| crystal | system | functional | remark | q$_{IAO}$(Zr) in the ground state [e] |
|---|---|---|---|---|
| amorphous Hf$_{0.5}$Zr$_{0.5}$O$_{2}$/amorphous SiO$_{2}$ heterostructure | Zr atom (bonded to 5 O at 1.88 to 2.31 Å; 4.2 Å from the defect's centre; 2.0 Å into the amorphous Hf0.5Zr0.5O2 from the interface) at an O vacancy (charge +2; 5.6 Å into the amorphous Hf0.5Zr0.5O2 from the interface) in a stack | HSE | one small model of the interface; includes a wider rearrangement of the stack | 1.60 |
| amorphous ZrO$_{2}$/amorphous Al$_{2}$O$_{3}$ heterostructure | Zr atom (bonded to 6 O at 2.09 to 2.22 Å; 2.2 Å from the defect's centre; 2.6 Å into the amorphous ZrO2 from the interface) at an O vacancy (charge -1; spin moment 1 μB; 1.9 Å into the amorphous ZrO2 from the interface) in a stack | HSE | one small model of the interface | 1.44 |